Computed values

MnFe2Ni intermetallic in P4/mmm, #123 was studied in OFR2 (remark: doubtful), where its magnetic moment per atom equals 0.75 μ_B/atom.
Sr2AuSn in Amm2 was studied in HSEsol, where its mean density of states in a window of roughly ±0.2 eV centred on EF equals 0.534 states/eV per atom, its mean Fermi speed equals 4.164 10⁵ m/s, its Voigt–Reuss–Hill shear modulus equals 17.86 GPa, its VRH-averaged elastic modulus E equals 46.12 GPa, its νH equals 0.291 and its polycrystalline longitudinal sound velocity equals 3.095 km/s.
Within PBEsol, Ag7Zr6F31 in R-3 is found to have an electron effective mass m* of 0.68 m₀.
Li3Sn intermetallic in Fm-3m, #225 was studied in PBEsol, where its bulk modulus equals 31 GPa.